First-principles data

Compound & Symmetry & Case & Functional & Remark & Result \\
\hline
thermal ALD, film: TiN, starting surface: TiN(100), mixed N/Ti termination, pulse sequence: TiBr4, H2, NH3 & - & doses: 10 Pa for 2 s then 100 Pa for 10 s then 100 Pa for 10 s, with 5 s purges & a mean-field microkinetic model on optB88-vdW//rev-vdW-DF2 (worse than guessing on published processes) & this model missed its lab check; the model lacks some of a nitride's states, so a lack of growth may be false; no growth of TiN; that may be false, as this functional puts deposition too far uphill & net N atom uptake per ALD cycle at 100 °C 0.00 atoms/nm²; net Ti atom uptake per ALD cycle at 100 °C 0.00 atoms/nm²; net N atom uptake per ALD cycle at 200 °C 0.00 atoms/nm²; net Ti atom uptake per ALD cycle at 200 °C 0.00 atoms/nm²; net N atom uptake per ALD cycle at 300 °C 0.00 atoms/nm²; net Ti atom uptake per ALD cycle at 300 °C 0.00 atoms/nm² \\
β-Si3N4(0001) with 6.0 NH2 and 6.0 NH per nm², then modified (added HCl: 2.7 per nm²) & - & recoil ejection of NH4 from the surface, kick along the outward normal to the group NH4 as a whole, which has no covalent bonds to the surface and whose N lies 1.01 Å below the highest atom, 1.50 nm² cell at 0 K & r2SCAN & - & mean N-H bond length within the group (before the kick) 1.04 Å; H-Cl distance at its nearest contact with the surface (before the kick) 2.02 Å; net Bader (AIM) charge on the group in the pre-recoil state 0.77 e; Bader effective charge of the struck nitrogen atom before momentum transfer -1.34 e \\
gaseous TiMeCl3 & - & name: trichloro(methyl)titanium & ωB97M-V without VV10//ωB97X-D3(BJ) & - & total dipole moment 1.58 D \\
unsupported 6-cation-layer HfO2 (010) slab cleaved from the monoclinic P21/c phase & - & 2 O adsorbed as peroxide per 26 Å² cell on each surface & HSE06 on r²SCAN+rVV10 geometries & not checked against measurements; the k-mesh can miss a band edge & two-surface average ionization energy (IE) 8.68 eV; mean electron affinity of the two faces 3.43 eV; theoretical VBM–CBM gap (counting any surface states) 5.25 eV \\
elementary step MoCl2(ads) + H(ads) → MoCl(ads) + HCl(ads) on the Si-terminated (110) surface of Mo3Si & - & - & r²SCAN+rVV10//rev-vdW-DF2 & the same calculation in rev-vdW-DF2 missed its lab check & activation barrier with respect to the separately adsorbed reactants 1.18 eV \\
gaseous GeCl3(OSiMe3) & - & name: trichloro(trimethylsiloxy)germane & binary-encounter-Bethe (BEB) theory on Hartree-Fock orbitals with an ωB97M-V threshold & not checked against measurements & total electron-impact ionization cross section Q_ion(100 eV) 23.3 Å²; total electron-impact ionization cross section Q_ion(200 eV) 18.3 Å²; total electron-impact ionization cross section Q_ion(500 eV) 10.7 Å²; total electron-impact ionization cross section Q_ion(1000 eV) 6.42 Å² \\
a 2-atom Ag cluster on Co(0001) & - & lowest flat-lying form & RPBE & - & smallest Ag-Ag separation within the cluster 2.94 Å; closest contact with a surface Co atom 2.67 Å; Bader charge transfer from the cluster to the support (positive when the cluster loses electrons) -0.05 e; net spin magnetization of the cluster by Hirshfeld partitioning 0.0 μB; metal–support adhesion energy of the whole cluster, with the free cluster held in its adsorbed shape (positive if bound) 2.59 eV \\
the reaction Al(acac)* → Al* + acac* on Al-terminated RuAl(100) & - & acac: acetylacetonate & r²SCAN+rVV10//rev-vdW-DF2 & this method puts whole depositions too far uphill & ΔE_rxn (species adsorbed separately) 1.17 eV \\
ruthenium–silver neutral-atom pair in isolation & - & most stable electronic state found & scalar-relativistic r²SCAN & - & energy of the next electron configuration found above the lowest at 0.9 Å separation 0.81 eV; energy of the next electron configuration found above the lowest at 1.2 Å separation 0.92 eV; energy of the next electron configuration found above the lowest at 1.3 Å separation 0.69 eV; energy of the next electron configuration found above the lowest at 1.4 Å separation 0.38 eV; energy of the next electron configuration found above the lowest at 1.5 Å separation 0.13 eV; energy of the next electron configuration found above the lowest at 1.6 Å separation 0.03 eV \\
bare Ru(0001) surface & - & band of the antisymmetric C-H stretch of CH2 bonded to C and S (mixed with the antisymmetric C-H stretch of CH3 bonded to C; one mode per cell) at the reacting site after the step EtSH → SEt* + H* (EtSH dissociates at a bond to H), slab model with a cell area of 1.0 nm² & rev-vdW-DF2 & the product may have lower forms & mean bond distance of the stretching bonds 1.102 Å \\
CH3CHCH2_ads on molybdenum (321) & - & - & rev-vdW-DF2 & this method missed its lab check on binding energies & ΔG of adsorption at 200 °C and a pressure of 10 Pa, harmonic adsorbate model -0.52 eV; ΔG of adsorption at 300 °C and a pressure of 10 Pa, harmonic adsorbate model -0.25 eV; ΔG of adsorption at 400 °C and a pressure of 10 Pa, harmonic adsorbate model 0.02 eV \\
monoclinic ZrO2, space group P21/c, doped with strontium (3.12% of cation sites) and containing 1.56% compensating oxygen vacancies & - & epitaxial constraint: polar phase (001), biaxial strain +2%, orientation of lowest energy for this phase, 1 SQS, Zr31SrO63 & LDA & not checked against measurements & min(apc, bpc, cpc) 5.122 Å; intermediate pseudocubic lattice constant 5.124 Å; longest pseudocubic axis 5.327 Å \\
gas-phase dissociation NEtMe⁻ → C2H5⁻ + NMe & - & parent molecule: ethylmethylaminyl radical & ωB97M-V//ωB97X-D3(BJ) & not checked against measurements & energy change on dissociation at 0 K 3.91 eV \\
amorphous In-Ga-Zn oxide (In:Ga:Zn = 4:1:1) & - & O atom (bonded to 2 In and 1 Ga; to 3 In and 1 Ga without the defect; 2.64 Å from the defect) at interstitial H (charge -1; as H on metal; nearest metals In at 1.9 Å, In at 2.0 Å, Ga at 2.8 Å, In at 3.0 Å and In at 3.1 Å) & r2SCAN & such values missed their lab check; a learned potential made the glass; usually not the lowest form at this charge & C_Q(¹⁷O) 4.36 MHz; ηQ 0.33 \\
an O vacancy with added NH near the interface of amorphous Al2O3 on amorphous In3GaZn2O8 & - & 0.4 Å into the amorphous Al2O3 from interface 1 & HISS & one site in one model; not checked against measurements & NH-radical binding energy (bound if >0), q = 0 before and after binding 6.31 eV \\
C & Fd-3m & K on C's site, with the pure elements as reservoirs & HSE06 & not checked against measurements & defect formation energy at mid-gap 20.05 eV; equilibrium charge state for a mid-gap Fermi level 0.00 e; formation energy (charge +1, Fermi level at VBM) 17.95 eV; formation energy (charge 0, Fermi level at VBM) 20.05 eV; formation energy (charge -1, Fermi level at VBM) 23.16 eV; formation energy (charge -2, Fermi level at VBM) 27.57 eV \\